Q: What does B2GP-PLYP-D3(BJ)//ωB97X-D3(BJ) give for electron-impact ion-pair formation from gas-phase MoCl₂(CO) producing MoCl₂⁻ and CO⁺ (remark: not checked against measurements; a ground state's spin is unsure)?
A: The 0 K thermochemical limit for the reaction is 12.74 eV.

Q: What does r2SCAN+rVV10 on rescaled rev-vdW-DF2 geometries give for S in place of one Nb atom 0.7 Å below the Si-terminated NbSi2(10-12) surface (S relaxes off the site) (remark: the same calculation in rev-vdW-DF2 missed its lab check on pure metals)?
A: The formation energy of substitutional S on the Nb site relative to H₂S(g) − H₂(g) and Nb(s) is 1.11 eV and the impurity segregation energy, E(this site) − E(same site type 4.1 Å deep) is -3.26 eV.

Q: What does optB88-vdW//rev-vdW-DF2 give for the reaction 2 Al(CH3)3(g) + MoO2I2(g) → Mo(s) + 2 AlI(g) + 2 CO(g) + H2(g) + 4 CH4(g) (remark: this method missed its lab check, putting depositions too far uphill)?
A: The electronic reaction energy ΔEr is 3.17 eV, the Gibbs free energy of reaction at 200 °C and 1 bar partial pressure of each gas is -0.44 eV, the Gibbs free energy of reaction at 300 °C and 1 bar partial pressure of each gas is -1.13 eV and the Gibbs free energy of reaction at 400 °C and 1 bar partial pressure of each gas is -1.80 eV.

Task: estimate the r²SCAN result for ZrO₂ in the tetragonal P42/nmc phase with 6.25% silicon substitution on the cation sublattice (clamped to the polar phase's (001) plane at 0% biaxial strain, in its own lowest orientation, one quasi-random Zr30Si2O64 cell) (remark: the same calculation in r2SCAN+rVV10 missed its lab check; the tetragonal cell is distorted, and is tetragonal only on average).
Answer: εr^S (static, mean) 40.4, clamped out-of-plane static dielectric constant with the c axis lying in the film plane 46.8, smallest principal component of the clamped static dielectric tensor 19.4, intermediate principal value of the clamped static dielectric tensor 34.4 and largest eigenvalue of the static dielectric tensor at fixed strain 67.3

Q: What does LAK on r2SCAN geometries give for an O atom (neighbours Ga at 1.91 Å (which has 4 O), Zn at 2.05 Å (4 O), Zn at 2.09 Å (4 O), In at 2.22 Å (4 O); 3.13 Å from the defect) at an O vacancy (charge +1; the missing O was bonded to 2 In and 1 Ga; nearest metals Ga at 1.7 Å, In at 2.1 Å, In at 2.4 Å, Ga at 3.4 Å and Zn at 3.5 Å) in amorphous In-Ga-Zn oxide (In:Ga:Zn = 3:1:2) (remark: a learned potential made the glass; this form is never the stable one in HSE06)?
A: The Ns↑ − Ns↓ in the atom's PAW sphere is 0.005 electrons and the p component of the local spin magnetization in the PAW sphere is 0.042 electrons.

Task: estimate the scalar-relativistic LDA result for the He + In system (two neutral atoms in free space) (lowest electronic state found, head-on collision, by centre-of-mass energy) (remark: not checked against measurements).
Answer: classical turning point at 1 eV 1.771 Å, classical turning point at 3 eV 1.485 Å, classical turning point at 10 eV 1.184 Å, classical turning point at 30 eV 0.927 Å, classical turning point at 100 eV 0.657 Å and classical turning point at 300 eV 0.4515 Å

Q: What does RPBE-D3//r2SCAN+rVV10 give for AlHMe2 adsorbed on bare Ge(100), with buckled dimers (p(2×2)) (coverage 0.78 per nm², reacted: split into AlC2H6 (on Ge) and H (on Ge), 1 Al-H bond opened) (remark: the same calculation in r2SCAN+rVV10 missed its lab check; counts from the monomer, though the vapour can be largely dimers; other products may be lower)?
A: The adsorption energy of the reacted state relative to the gas-phase molecule (negative if exothermic) is -1.55 eV.

Task: estimate the PBE0-D3(BJ)/SMD//B3LYP-D4 with no outer waters and a literature proton hydration energy result for the aqueous half-reaction [Au(OH)2(H2O)2]⁺ + 2 e⁻ ⇌ [Au(OH)2]⁻ + 2 H2O (remark: the same calculation in ωB97M-V/SMD missed its lab check; the method's mean absolute error on like measurements is 0.38 V).
Answer: standard half-cell reduction potential versus SHE 1.11 V

Q: What does rev-vdW-DF2 give for the reaction AlH₃I* + TaI₄* → TaHI₄* + AlH₂I* on the Al-terminated Al₃Ta(110) surface (remark: this method puts whole depositions too far uphill)?
A: The reaction energy with each species adsorbed separately is -0.02 eV.

Q: What does r2SCAN+rVV10 on r2SCAN geometries give for one impact of a neutral 4 eV Xe atom on clean Pt(111) surface (incident at 45° from the normal, on a line that passes 1.34 Å from Pt at the top and 1.03 Å from Pt at the top, slab at 0 K, at the moment of the greatest force on the projectile) (remark: not checked against measurements; one trajectory, not a mean)?
A: The system potential energy measured from that of the unperturbed target and the free projectile is 1.39 eV.

Q: What does rev-vdW-DF2 on r2SCAN+rVV10 geometries give for Mo single atom on suspended monolayer h-BN with a single V_N defect (remark: not checked against measurements; assumes that the spin changes freely)?
A: The crossing barrier from the upper face to the lower face, with the landed adatom as initial state is 2.95 eV and the permeation barrier through the sheet from the lower side, relative to the adsorption site where the atom lands is 2.95 eV.

Q: What does transition-state theory on r2SCAN+rVV10 give for the reaction Hacac → acac* + H* (by O-H scission; Hacac = acetylacetone (enol)) on W native oxide, modeled as a-WO₃ with 4.1 OH/nm² (1.46 nm² cell, gas at 10 Pa) (remark: this method missed its lab check on sticking probabilities; from a constrained structure, not a true saddle; one patch of a glass that a learned potential made; with estimated vibrations)?
A: The activation energy for reaction out of the adsorbed state from the Arrhenius equation at 250 °C is 0.70 eV, the base-10 logarithm of the Arrhenius A factor for reaction from the adsorbed precursor state in s⁻¹ at 250 °C is 13.0, the log10 of the first-order rate constant for reaction of the adsorbed species, in s⁻¹, at 250 °C is 6.2, the log10 of the rate constant of the reverse reaction in s⁻¹ at 250 °C is 4.2 and the base-10 logarithm of the per-site forward rate in s⁻¹ at 250 °C, assuming no reverse reaction is 1.4.

Q: What does transition-state theory on optB88-vdW//r2SCAN+rVV10 give for the reaction O-H* + Ru(tmm)(CO)3 → O-Ru(CO)3(tmm·H)* (Ru(tmm)(CO)3 = tricarbonyl(trimethylenemethane)ruthenium) at a full inhibitor layer of 3-hexyne (bound by hexyne + H* → C6H11*; 3.0 per nm²), less one molecule per cell, on hydroxylated monoclinic ZrO₂ (-111) surface with a bridging OH density of 4.5 nm⁻² (1.33 nm² cell, gas at 10 Pa) (remark: not checked against measurements; the product can fall back, so it assumes a further step that takes 1 s; the reference layer relaxed to a lower form; with estimated vibrations)?
A: The base-10 logarithm of the per-site net rate in s⁻¹ at 150 °C, assuming no competing reactions is -8.7, the base-10 logarithm of the per-site net rate in s⁻¹ at 250 °C, assuming no competing reactions is -9.3 and the base-10 logarithm of the per-site net rate in s⁻¹ at 350 °C, assuming no competing reactions is -9.9.

Task: estimate the HSE06 result for a Si dangling bond (backed by two Si and one Ge) with added F near the interface of HfO2/SiO2 on Si0.75Ge0.25(001) strained to Si (0.5 Å into the Si0.75Ge0.25 from interface 1, the upper (001) face of Si0.75Ge0.25 against SiO2) (remark: one site in one model; the site was built around H, so may be tight; a lower structure may be missing; not checked against measurements).
Answer: detachment energy of fluorine as a free atom, with the charge state staying at 0 5.69 eV, energy released on binding a free F atom when EF lies at the top of the Si₀.₇₅Ge₀.₂₅ valence band 5.69 eV, binding energy relative to an isolated F atom with the Fermi level at midgap of Si₀.₇₅Ge₀.₂₅ (positive = bound) 5.69 eV and energy gain on capture of a neutral F atom from vacuum (Fermi level at the Si₀.₇₅Ge₀.₂₅ conduction-band minimum, positive if exothermic) 5.34 eV

Q: What does RPBE//r2SCAN+rVV10 give for the reaction H2S(g) → SH* + H* (dissociative adsorption; SH goes to the In atom and H to the P atom) at two top atoms that surface each other across a trough (bare In and bare P) on clean InP(110) surface (1.47 nm² cell) (remark: r2SCAN+rVV10 missed its lab check on barriers)?
A: The activation energy Ea measured from the adsorbed state is 0.20 eV, the energy of the activated complex with the isolated reactants taken as zero is -0.12 eV and the ΔE‡_rev is 0.26 eV.

Q: What does rev-vdW-DF2 give for Sb-doped Ti(0001) (one substitutional dopant, site 4.5 Å below the surface) (remark: magnetic, but relaxed without spin)?
A: The Δz of Sb from the topmost clean-surface atoms (positive outward) is -4.46 Å, the off-centre displacement of the antimony atom is 0.07 Å, the minimum Sb–Ti interatomic distance is 2.90 Å, the Bader charge on Sb is -1.65 e and the largest atomic displacement in the host lattice is 0.11 Å.

Q: What does transition-state theory on r2SCAN-D4//PBE0-D3(BJ) give for the gas-phase reaction SiH2Me2 + HF → SiH2MeF + CH4 (remark: not checked against measurements; the barrier from the reactants' complex may be much higher)?
A: The common logarithm of the pseudo-unimolecular rate constant in s⁻¹ at 200 °C with the co-reactant at 100 Pa is -10.8, the common logarithm of the pseudo-unimolecular rate constant in s⁻¹ at 300 °C with the co-reactant at 100 Pa is -8.4 and the common logarithm of the pseudo-unimolecular rate constant in s⁻¹ at 400 °C with the co-reactant at 100 Pa is -6.7.

Q: What does PBE0-D3(BJ)/SMD//B3LYP-D4 give for the silicon nitride wet-etch step in which water, aided by H₃PO₄, cleaves the Si-N bond of the model cluster Si(NH₂)₂(OH)-N(SiH₃)₂ in aqueous solution (3 further explicit waters, etchant at 1 mol/L, associative path) (remark: this method missed its lab check)?
A: The relative free energy ΔG of the adduct INT3 at 25 °C with the separated reactants as reference is -49.4 kJ mol⁻¹, the ΔG of adduct intermediate IM4 with respect to the separate reactants at 25 °C is -56.8 kJ mol⁻¹, the free energy of TS5 (Si-O bond breaking) at 25 °C with respect to the separated reactants is -16.8 kJ mol⁻¹, the relative Gibbs energy of intermediate 5 (adduct, 25 °C, separated reactants = 0) is -51.6 kJ mol⁻¹, the Gibbs energy of the sixth transition state relative to the separated reactants (Si-O forms, 25 °C) is -10.5 kJ/mol and the Gibbs free energy of intermediate 6 (adduct) relative to the separated reactants at 25 °C is -23.2 kJ mol⁻¹.

Task: estimate the r²SCAN result for interstitial O in amorphous In-Ga-Zn oxide (In:Ga:Zn = 1:3:2) (at a site where it rests at charge 0 as a peroxide ion, with O bonded to Ga at 1.87 Å, Zn at 2.05 Å, and O bonded to Zn at 2.07 Å, In at 2.14 Å) (remark: a learned potential made the glass; not checked against measurements, and a related check on crystals missed; a single hole may be bound too weakly; one site in one model; a lower form of another sort isn't counted).
Answer: (0/1-) defect level below the bottom of the conduction band 0.71 eV, (1-/2-) defect level below the bottom of the conduction band 1.32 eV, (0/1-) defect level above the top of the valence band 1.06 eV and (1-/2-) defect level above the top of the valence band 0.45 eV

Q: What does r2SCAN ΔSCF give for an In atom (with a share of the trapped electrons; neighbours O at 2.10, 2.10, 2.37 and 2.57 Å; nearest metal In at 2.84 Å; 3.3 Å from the defect) at interstitial H (charge -1; as a hydroxyl; nearest metals Ga at 2.6 Å, Ga at 2.6 Å, In at 2.8 Å, Ga at 3.1 Å and Ga at 3.1 Å) in indium gallium oxide (amorphous, 1 In per 5 Ga) (remark: not checked against measurements; a learned potential made the glass; metals trap two of the electrons, and in HSE06 such forms are almost never as stable as charge +1; without the cell's charged background, about 0.2 eV higher per unit of positive charge)?
A: The In 3d core-level binding energy shift relative to the In average in the defect-free film is -0.57 eV.

Q: What does r²SCAN give for a Ga atom (bonded to 4 O at 1.78 to 1.88 Å) in a-Ga₂O₃ (defect-free, quenched sample 2) (remark: such values missed their lab check; a learned potential made the glass)?
A: The C_Q(⁷¹Ga) is 22.3 MHz and the EFG asymmetry parameter η is 0.27.

Q: What does DD-PBE0 on HSE06 geometries give for a Cu_Si center in diamond cubic Si [No. 227] (charge 0, spin 1/2, about Cs symmetry, nucleus: Si with 3 Si at 2.34 to 2.37 Å and 1 Cu at 2.37 Å, with the most spin, mean of 2 alike) (remark: not the lowest state that a search found; not HSE06's ground state; may be spin-contaminated; sensitive to the k-mesh)?
A: The Voronoi atomic spin population ρ is 0.167 electrons.

Task: estimate the scalar-relativistic r2SCAN result for the Rh + Re system (two neutral atoms in free space) (lowest electronic state found, spin-unrestricted).
Answer: ⟨S**2⟩ at r = 1.5 Å 2.01, ⟨S**2⟩ at r = 1.6 Å 2.01, ⟨S**2⟩ at r = 1.8 Å 6.04, ⟨S**2⟩ at r = 2 Å 6.27 and ⟨S**2⟩ at r = 2.2 Å 6.46

Task: estimate the ωB97M-V//ωB97X-D3(BJ) result for the gas-phase dissociation Si(O)Me2 → Si(O)Me + CH3 (remark: not checked against measurements).
Answer: bond cleavage energy at 0 K 3.67 eV